Computed values

We ran PBE+D3(BJ) on VPtTe$_4$ in P2/m (-1.6% axial strain in the [100] direction) and found that its lattice parameter a is 5.534 Å, its lattice parameter b is 3.848 Å, its cell length c is 6.875 Å, its ρ is 8.580 g cm⁻³, its mean nearest-neighbour distance is 2.690 Å and its smallest first-neighbour distance of tellurium is 2.675 Å.